compound & symmetry & system & theory & remark & result \\
\hline
CoFeGeTi & F$\bar{4}$3m & - & PBEsol+DMFT & - & max. long-lived d moment (PM state) 0.615 μ_B; largest equal-time local magnetic moment of any d shell 1.745 μ_B; quasi-particle mass in units of the bare band mass 1.904 \\
AuRhGeS4 & Imma & - & DFT-HSE06 & - & average electron effective mass 0.32 m0 \\
BaSrRu2O6 & Imm2 & +0.75% uniaxial strain along [001] & DFT-HSE06 & - & largest single-site spin moment (m$_{max}$) 1.417 μ_B \\
Fe5SbAs3 & Imm2 & +4.5% shear strain between [001] and [100] & DFT-r2SCAN & - & net spin moment 1.46 Bohr magnetons per atom \\
CuNa$_2$S$_4$Sb & Amm2 & -3% biaxial strain in the (001) plane & DFT-r2SCAN & - & largest Cu–ligand distance in the first coordination shell 2.418 angstrom; out-of-plane strain normal to (001) 4.133 % \\
Co$_7$Mn & Im$\bar{3}$m & - & DFT-PBEsol & - & atomic volume 10.8 Å3/atom \\
NiRhTe & F$\bar{4}$3m & - & SevenNet-l3i5 (machine-learned potential) & without LO-TO splitting & highest phonon wavenumber at q = 0 (without LO–TO splitting) 194 cm-1 \\
BrMgO$_6$Tl & P312 & - & SevenNet-0 (machine-learned potential) & - & elastic constant C$_{44}$ 17.73 GPa; ν$_H$ 0.372; longitudinal wave speed c$_L$ in a polycrystal 4.936 km s⁻¹; aggregate shear-wave velocity V$_S$ 2.226 km s⁻¹; Debye temperature derived from elastic moduli 322.9 K \\
Sc2OS2 & P4/nmm & - & r2SCAN+D3(BJ) & - & DOS within ~0.2 eV of E$_F$ 0.141 states/eV per atom; Voigt–Reuss–Hill shear modulus 34.34 GPa; modulus of elasticity (Hill average) 92.26 GPa; elastic constant C$_{11}$ 198.0 GPa; elastic constant C$_{12}$ 66.00 GPa; elastic constant C$_{13}$ 50.39 GPa \\
K6Bi2SC4O16 & Fd-3 & - & DFT-HSE06 & - & theoretical E$_{gap}$ 0.00 eV \\
AgCo$_2$Ni & P2$_1$/m & - & vdW-DF-cx & - & net spin moment 0.95 Bohr magnetons per atom \\
MgTi2O4 & Fd-3m & -1.2% uniaxial strain along [111] & PET-OMAD-S (machine-learned potential) & - & atomic volume 10.7 Å3/atom \\
Co4AgCu & Amm2 & - & PBEsol+DMFT & - & max. long-lived d moment (PM state) 1.209 μ_B; largest equal-time local magnetic moment of any d shell 1.729 μ_B; quasi-particle mass in units of the bare band mass 3.401 \\
Ni$_2$Ru$_3$ & R$\bar{3}$m & on the lattice of Co3Ni2 & DFT-PBEsol & - & net spin moment 0.05 Bohr magnetons per atom \\
NiCo3Si8 & Cmmm & -0.8% biaxial strain in the (001) plane & PET-OMAD-S (machine-learned potential) & - & atomic volume 12.4 Å3/atom \\
SSe$_9$Ta$_4$W & R3m & - & r2SCAN+rVV10 & - & DOS within ~0.4 eV of E$_F$ 0.512 states/eV per atom \\
La2CoFeSi4 & Amm2 & - & PET-OMat-S (machine-learned potential) & - & Voigt–Reuss–Hill shear modulus 72.08 GPa; modulus of elasticity (Hill average) 174.8 GPa; ν$_H$ 0.213; longitudinal wave speed c$_L$ in a polycrystal 5.813 km s⁻¹; aggregate shear-wave velocity V$_S$ 3.511 km s⁻¹; Debye temperature derived from elastic moduli 441.6 K \\
CuSb$_2$Sn & I$\bar{4}$2d & at 3 GPa & WC & - & DOS within ~0.2 eV of E$_F$ 0.494 states/eV per atom \\
Fe$_2$GeLa & P6$_3$/mmc & - & WC & - & DOS within ~0.2 eV of E$_F$ 1.013 states/eV per atom; spin polarization near E$_F$ -17.22 %; largest single-site spin moment (m$_{max}$) 1.751 μ_B \\
C4OS5 & Pc & at 4 GPa & HSE06+D3 & - & theoretical minimum direct energy gap 2.185 eV; harmonic average of the effective mass of holes over crystal directions 1.272 m0 \\
RbSe$_2$Ti & C2/c & - & LAK & - & net spin moment 0.25 Bohr magnetons per atom \\
Na3SbF6 & R3 & - & DFT-PBEsol & - & average electron effective mass 1.18 m0 \\
Co$_3$Pt$_5$ & Cmmm & no spin & LAK & - & theoretical E$_{gap}$ 0.00 eV \\
Ga$_3$Np & P4/mmm & +1.5% uniaxial strain along [110] & DFT-PBEsol & not the ground state & atomic volume 18.6 Å3/atom \\
InMgSb & R3m & -1.2% biaxial strain in the (0001) plane & DFT-HSE06 & - & DOS within ~0.2 eV of E$_F$ 0.295 states/eV per atom \\
Cu$_3$GeO$_4$ & Pc & - & SevenNet-0 (machine-learned potential) & - & lowest optical phonon frequency at Γ (imaginary shown as negative) 39.96 cm-1 \\
Ga$_2$InN$_5$Sc$_2$ & R3m & at 1.5 GPa & DFT-PBEsol & - & atomic volume 10.7 Å3/atom \\
Al$_5$Ni$_3$Ti & Imm2 & - & WC & - & DOS within ~0.2 eV of E$_F$ 0.586 states/eV per atom \\
MnTe$_4$Ti & P$\bar{3}$m1 & +3% biaxial strain in the (0001) plane & r2SCAN+rVV10 & - & DOS within ~0.2 eV of E$_F$ 0.517 states/eV per atom; spin polarization near E$_F$ 59.89 %; largest single-site spin moment (m$_{max}$) 3.631 μ_B; ΔE vs. the undeformed cell 11.11 meV atom⁻¹; avg. in-plane stress (+ = tension) 2.053 GPa \\
GaO$_6$Y$_3$ & Cmc2$_1$ & +2% biaxial strain in the (001) plane & DFT-r2SCAN & - & atomic volume 13.7 Å3/atom \\
AgAlCuPt & Pmmm & - & SCAN & doubtful: it includes the strain energy of another functional's geometry & enthalpy of formation -0.46 eV per atom \\
Ge$_4$SSeSn$_4$Te$_6$ & P$\bar{1}$ & +2.4% biaxial strain in the (001) plane & DFT (LDA) & doubtful: the gap is so narrow that the bands may be crossed or inverted & theoretical minimum direct energy gap 0.085 eV \\